According to r²SCAN+rVV10, polar orthorhombic (Pca21) ZrO2 with Y on 12.5% of the cation sites and Nb on 12.5% of the cation sites (stress-free, one quasi-random Zr24Y4Nb4O64 cell) (remark: not checked against measurements) has a bulk modulus (Voigt–Reuss–Hill average) of 186 GPa and a polycrystalline shear modulus in the Hill approximation of 100 GPa.
At the HSE06 level, an O DB back-bonded to one Si near SiO2/Si(001), structure model 4 (3.1 Å into the amorphous SiO2 from interface 2) (remark: one site in one model) shows a net spin magnetic moment in charge state -1 of 0.00 μB, a minimum bond length at the O atom (O–Si bond), charge state -1 of 1.573 angstrom and an IAO charge of the O atom, charge state -1 of -0.93 e.
According to r²SCAN + Landauer transport, Mn at the Σ5 (210)[001] symmetric tilt grain boundary of Ir (fcc) (substituting for Ir, 1.21 solute atoms per nm²) (remark: this method missed its lab check on pure metals' clean boundaries; what a magnetic solute adds depends strongly on the functional; may not be converged) has a solute-induced increase in specific grain boundary resistance of 0.058 fΩ m², an area-normalized resistance of 0.514 fΩ m², an average reflection probability R of 51.3 % and a specific Landauer conductance (per unit area) of 0.9991 ×10¹⁵ S/m².
According to r²SCAN with half a core hole, an O atom (neighbours Ga at 1.89 Å (which has 4 O), Zn at 2.04 Å (4 O), In at 2.19 Å (5 O), In at 2.36 Å (6 O)) in amorphous InGaZnO4 (a-InGaZnO4) (defect-free, quenched sample 1, 1 eV broadening, energy scale calibrated to ZnO's measured peak) (remark: not checked against measurements; a learned potential made the glass) has a X-ray absorption cross-section σ at O K-edge peak 1 of 4 of 1.06 Mb, an O K-edge absorption cross section at the 2nd of 4 peaks of 1.16 Mb, an oxygen K-edge X-ray absorption cross section at peak 3 of 4 of 1.15 Mb and an absolute height of the 4th of 4 oxygen K-edge XAS peaks of 0.41 Mb.
At the DD-PBE0 on r²SCAN+rVV10 geometries level, a rutile TiO2/SiO2 (001) superlattice (2 and 2 cation planes in turn, stress-free, space group P-421m) (remark: not checked against measurements) shows a computed band gap of 3.30 eV.
According to r²SCAN ΔSCF, the O atom (of those within 4 Å) whose 1s level changes most at an O vacancy (charge +2) in amorphous In-Zn-O with In:Zn = 5:1 (remark: not checked against measurements; a learned potential made the glass; some sites aren't minima in HSE06; some sites include a lasting rearrangement of the glass) has a 1-standard-deviation spread of the O 1s XPS chemical shift over 8 sites of 0.31 eV.
At the PBE0-D3(BJ)//ωB97X-D3(BJ) level, gaseous ZrCl (name: zirconium monochloride) (remark: a ground state's spin is unsure) shows a vertical ionization energy of 6.76 eV.
At the B3LYP-D4/C-PCM level, the intermediate in the aqueous cleavage of the Si-O bond of Si(OSiH3)2(CH3)-OSiH3 (a cluster model of a low-k organosilicate) by H2PO4⁻ (3 further explicit waters, etchant at 1 mol/L, associative path; at this point: adduct) shows a silicon–oxygen separation along the bond to the leaving group of 1.767 angstrom.
At the rev-vdW-DF2//r²SCAN+rVV10 level, the reaction Ru(EtCp)(NC4H4) → Ru(EtCp)* + NC4H4* (Ru(EtCp)(NC4H4) = (ethylcyclopentadienyl)(pyrrolyl)ruthenium) on clean cobalt (0001) surface (0.84 nm² cell) (remark: r2SCAN+rVV10 missed its lab check on barriers; crowded by its periodic images; from a constrained structure, not a true saddle; the adsorbed molecule has a nearly broken bond) shows an activation barrier relative to the adsorbed state of 0.92 eV.
According to r²SCAN-D4//PBE0-D3(BJ), the gas-phase reaction Zr(vinyl)Cl3 → ZrHCl3 + C2H2 (remark: not checked against measurements) has a ΔH_rxn at 298 K of 212.3 kJ/mol.
At the PBEsol level, tetragonal (P42/nmc) ZrO2 with Si on 6.25% of the cation sites, with the dopants filling adjacent cation planes in turn, normal to the polar phase's c axis (stress-free, Zr30Si2O64 cell) (remark: the same calculation in r2SCAN+rVV10 missed its lab check) shows an orientationally averaged static dielectric constant, clamped cell of 39.9, a minimum principal static dielectric constant (clamped, constant strain) of 23.7, a middle eigenvalue of the static dielectric tensor at fixed strain of 45.6 and a maximum principal value of the clamped static dielectric tensor (constant strain) of 50.5.
According to r²SCAN-D4//ωB97X-D3(BJ), the gas-phase dissociative ionization e⁻ + BH3(OMe2) → BH2(OMe2) + H⁺ + 2 e⁻ (remark: not checked against measurements) has a 0 K thermochemical threshold energy of 17.75 eV.
According to r2SCAN, an In atom (bonded to 5 O; 3.04 Å from the defect) at interstitial H (charge +1; as a hydroxyl; nearest metals Ga at 2.6 Å, In at 2.6 Å, In at 2.6 Å, In at 3.0 Å and Zn at 3.2 Å) in amorphous In-Ga-Zn-O (In:Ga:Zn = 3:1:1) (remark: not checked against measurements; a learned potential made the glass; without the cell's charged background, about 0.2 eV higher per unit of positive charge; with the core hole its sign may differ) has an initial-state In 1s binding energy relative to the average for indium in the defect-free film of 0.21 eV and a ΔEB(In 1s, initial state) with respect to the same site in the defect-free cell of 0.03 eV.
According to LAK on r²SCAN geometries, an O atom (neighbours Zn at 1.95 Å (which has 4 O), In at 2.09 Å (4 O), In at 2.14 Å (5 O), In at 2.24 Å (7 O); 3.15 Å from the defect) at an O vacancy (charge +1; the missing O was bonded to 2 In, 1 Ga and 1 Zn; nearest metals Zn at 1.6 Å, In at 1.9 Å, In at 2.4 Å, Ga at 2.6 Å and Ga at 3.7 Å) in amorphous In-Ga-Zn-O (In:Ga:Zn = 2:3:1) (remark: not checked against measurements; a learned potential made the glass; it may ionize in a larger cell; this form is never the stable one in HSE06) has a ¹⁷O isotropic hyperfine coupling constant of -63.9 MHz, a principal value of A(¹⁷O) with the smallest magnitude of -53.7 MHz, a ¹⁷O hyperfine principal value (intermediate in magnitude) of -54.1 MHz and a principal ¹⁷O HFCC (largest in magnitude) of -83.9 MHz.
According to PBEsol on r²SCAN+rVV10 geometries, a ferroelectric Pca2_1 Hf0.5Zr0.5O2(001) film sandwiched between Cu(110) electrodes under short-circuit conditions (8 cation planes thick, ordered alloy, fcc Cu strained to fit the film, abrupt single-domain model, polarization counted from cubic fluorite) (remark: the same calculation in HSE06 missed its lab check) has an electron injection barrier at the electrode from which the polarization points away of 1.68 eV, a conduction-band offset from the electrode Fermi level (P toward the interface) of 1.78 eV, a Φp (P pointing away from the interface) of 2.35 eV and a hole barrier height for polarization directed toward the interface of 2.26 eV.
According to transition-state theory on r²SCAN+rVV10, the reaction N-InMe2* + NH3 + NH3 → N-InMe(NH2)* + CH4 + NH3 (co-reactant's ligand exchange; following N-H* + InMe3 → N-InMe2* + CH4; the grafted In is bonded to one N and two NH2 of the surface) on β-Si3N4(0001) bearing 6.0 NH2 groups and 6.0 NH groups per nm² (1.50 nm² cell) (remark: this method missed its lab check on barriers) has a log10[k(100 °C)/s⁻¹], starting from the adsorbed state of -3.1, a log10[k(200 °C)/s⁻¹], starting from the adsorbed state of 0.3, a log10[k(300 °C)/s⁻¹], starting from the adsorbed state of 2.5 and a log10[k(400 °C)/s⁻¹], starting from the adsorbed state of 4.1.
According to r2SCAN, Si on N's site in wurtzite AlN [P63mc] (net spin 1 μB at charge +4 and 2 μB at charge +3) (remark: it has rearranged away from the named sites; one charge is never the lowest (negative U); a lower electronic state was found; an unsure charge correction; such energies were too low in their lab check) has a vertical optical emission energy, conduction band to defect, charge +4 before capture of 2.48 eV and a vertical valence-band-to-defect transition energy, initial charge +4 of 2.42 eV.
According to TASK on r²SCAN geometries, Si3Ge (P-4m2) with a substitutional Ga concentration of 7.5×10²⁰/cm³ (6.25% of Ge lattice sites) (ordered alloy, periodic array of neutral dopants, at the undoped r2SCAN lattice, no spin-orbit coupling) (remark: not checked against measurements) has a dopant scattering strength for holes 0.32 eV from the band edge at scattering vector 0.57 Å⁻¹, as rms matrix element times cell volume of 79 eV Å³.
At the r2SCAN level, the recoil ejection of GeH from the surface of H/Si0.5Ge0.5(100)-(2×1) at a coverage of 1 H per dimer atom (kick 25° from the outward normal at a random open azimuth to the group GeH as a whole, which has 2 Ge-Ge and 1 Ge-Si bonds to the surface and whose Ge lies 1.45 Å below the highest atom, 1.22 nm² cell at 0 K) (remark: not checked against measurements) shows a frozen-fragment dissociation energy for loss of neutral GeH of 6.03 eV.
At the HSE06-D3(BJ) on r²SCAN+rVV10 geometries level, one H2S molecule on free-standing monolayer h-BN with a triangular nine-atom hole (six B and three N) whose 9 rim atoms each carry one H (at the transition state for passing through) shows a computed gap between the highest occupied and lowest unoccupied states at Γ for a sheet supercell of 96 atoms of 5.38 eV.
According to LAK, aluminum on nitrogen's site in a stack of monoclinic ZrO2(010) sandwiched between TiN(001) electrodes (2.4 Å from the electrode's outer plane at interface 1, at a site bonded to 5 Ti, 9.2×10¹³ per cm²) (remark: one site in one model; the defect moves or rebonds away from this site; includes another atom's leaving its site; includes a wider rearrangement of the stack; the oxide holds a little charge at the Fermi level; only its sign was checked against measurements) has a ΔSBH for electrons (positive = increase in effective work function) of -0.10 eV.
According to HSE06, a Sb atom occupying a Zn lattice site (Sb_{Zn}) in wurtzite OZn [P63mc, no. 186] (charge +2, spin 1/2, about C3v symmetry, nucleus: Zn with 4 O at 1.93 to 2.08 Å, 3.35 Å from the atom with the most spin, mean of 6 alike) (remark: this charge is never the stable one; the isotropic part lacks core polarization) has an isotropic part of the zinc-67 hyperfine coupling of 2.20 MHz and an axial hyperfine parameter b(⁶⁷Zn) (where A∥ = a + 2b) of 0.38 MHz.
At the ωB97X-D3(BJ) level, the transition state for the gas-phase silylation reaction AlH(CH3)2 + SiH4 → Al(SiH3)(CH3)2 + H2 (singlet path) shows an interatomic distance of the nascent H-H bond of 1.10 angstrom and a Mayer bond order (MBO) of the H–H bond being formed of 0.33.
At the DD-RSH-CAM level, a Pd atom occupying a Hf lattice site (Pd_{Hf}) in ferroelectric orthorhombic HfO2 (remark: less sure for a partly filled d or f shell; the carriers may be the host's own; a charge may not be stable) shows a double donor level (+/2+) above Ev of 1.09 eV and a double donor level (+/2+) below Ec of 6.02 eV.
According to HSE06 on r²SCAN geometries, an O atom (bonded to 3 In and 1 Zn at 1.94 to 2.16 Å) in amorphous In-Ga-Zn-O (In:Ga:Zn = 1:1:4) (defect-free, quenched sample 2) (remark: such values missed their lab check; a learned potential made the glass) has a ¹⁷O quadrupolar coupling constant C_Q of 1.72 MHz.
At the HSE06 level, the C-vacancy pair (C_{Si}–V_{Si}) in 4H-CSi (4H polytype, charge -1, spin 3/2, on the hexagonal site of Si and the quasi-cubic site of Si, about Cs symmetry, nucleus: C with 1 C at 1.69 Å and 3 Si at 1.93 to 1.94 Å, 2.73 Å from the atom with the most spin) shows a ¹³C Fermi contact term a of 12.3 MHz, an axial component b of the carbon-13 hyperfine tensor (A∥ = a + 2b) of -0.80 MHz, a local spin population from Voronoi analysis of 0.067 electrons, a s-projected spin magnetization within the atom's PAW sphere of 0.006 electrons and a local p-channel spin population (PAW-sphere projection) of 0.039 electrons.
At the HSE06 ΔSCF on r²SCAN+rVV10 geometries level, a Si atom (in C5H13O2Si; bonded to 2 O and C, and to O of the surface) of the adsorbed product of the step O-H* + Si(nPr)(OMe)3 → O-Si(nPr)(OMe)2* + MeOH on OH-terminated amorphous SiO2 (4.1 OH nm⁻²) (coverage 0.69 per nm²) (remark: its lab check passed, but had no case like this; one small patch, and a learned potential made the glass; the surface is metastable, as it has a lower form; the product may have lower forms) shows a BE(Si 2p3/2) relative to E_vac of the surface prior to adsorption (single-line experimental calibration) of 108.14 eV and a ΔBE(Si 2p3/2) vs. the substrate peak of -0.77 eV.
At the optB88-vdW//rev-vdW-DF2 level, the Langmuir–Hinshelwood step acac(a) + N₂H₄(a) → Hacac(a) + NH₂NH(a) over Rh(111) (Hacac: acetylacetone (enol), acac: acetylacetonate) (remark: the same calculation in rev-vdW-DF2 missed its lab check; a lower minimum lies just before the saddle) shows an activation energy relative to the separately adsorbed reactants of 0.29 eV.
According to transition-state theory on optB88-vdW//r²SCAN+rVV10, tetrakis(tert-butoxo)hafnium adsorbed on a full inhibitor layer of trimethoxy(propyl)silane (bound by Si(nPr)(OMe)3 → SiC5H13O2* + CH2O* + ½ H2; 2.0 per nm²), less one molecule per cell, on clean tungsten (110) surface (1.48 nm² cell, gas at 10 Pa) (remark: not checked against measurements; the reference layer relaxed to a lower form; with estimated vibrations) has a log10 θ_mol,eq (fractional, non-reactive) at 250 °C of -2.4.
At the r2SCAN level, the Na-H pair (Na_{Zn}–H_{i}) in zinc-blende SZn (charge 0, C3v symmetry, local vibrational mode: the 2nd highest of 8, a bend or wag of H across its bond to S, 2-fold degenerate) shows a harmonic wavenumber of 519 cm⁻¹ and an ω_harm (64-site cell, 1 k-point) of 503 cm⁻¹.
According to r²SCAN-D4//ωB97X-D3(BJ), gaseous AsMe2(NCO) (name: (isocyanato)dimethylarsine) (remark: not checked against measurements) has a vertical ionization energy of 8.92 eV, an adiabatic ionisation energy of 8.45 eV, an adiabatic electron affinity (anion is a weakly bound complex of fragments) of 0.42 eV and an anion VDE (anion is a weakly bound complex of fragments) of 2.68 eV.
At the ωB97M-V//ωB97X-D3(BJ) level, gaseous AlBr3(PMe3) (name: tribromo(trimethylphosphine)aluminium) shows an E(cation, optimized) − E(cation, neutral geometry) of -0.65 eV.